First-principles data

α-germanium monotelluride (space group #160), Pd in an interstitial position
functional: r2SCAN+rVV10
Bader charge of the Pd atom (defect charge 0): -0.29 e

disilicon dinitride oxide (space group #36), Pd in an interstitial position
functional: DFT (r2SCAN)
remark: this charge state isn't settled
Bader charge of the Pd atom (defect charge +2): 0.74 e